Computed values

An O atom (bonded to C, and to Si of the surface; accepting an H bond from O) of intact adsorbed butanal on a-Si$_{2}$N$_{2}$O terminated by NH$_{2}$ (1.7 nm⁻²), OH (3.4 nm⁻²) and NH (3.4 nm⁻²) (adsorbed at an areal density of 0.85/nm²) was studied in PBEsol ΔSCF on r2SCAN+rVV10 geometries (remark: not checked against measurements; one small patch, and a learned potential made the glass; the surface is metastable, as it has a lower form), where its core-level O 1s binding-energy shift (relative to O bonded to C in gaseous butanal) equals -1.32 eV.